formula & functional & remark & density [g/cm³] & Young's modulus [GPa] & mean coordination of the cations & mean bond length [Å] & formation energy [eV/atom] \\
\hline
amorphous Si94Zr6 oxynitride with 77% N & r2SCAN+rVV10 & a learned potential made the glass & 3.161 & 211 & 4.10 & 1.761 & -1.47 \\
amorphous 50.8Ta2O5·41.3HfO2·7.9La2O3 & r2SCAN+rVV10 & a learned potential made the glass & 7.993 & 100 & 6.09 & 2.083 & -3.28 \\
amorphous In83Mg12Sn5 oxide & r2SCAN+rVV10 & a learned potential made the glass & 6.517 & 114 & 5.48 & 2.140 & -1.88 \\
amorphous 66.7HfO2·33.3Ta2O5 & r2SCAN+rVV10 & a learned potential made the glass & 8.710 & 129 & 6.27 & 2.052 & -3.36 \\